DFT-r2SCAN run on N diffusion along the coincidence interface of Ru(0001) with Ti(0001), matched at 16:13 surface cells, rotated by 13.9°, Ti strained by 2.2% and 2.2% (remark: this method missed its lab check; an idealized interface; the defect probably lies lower away from the interface) finished: barrier to interstitial diffusion of N along [2-1-10] = 0.44 eV, barrier to interstitial diffusion of N along [01-10] = 0.44 eV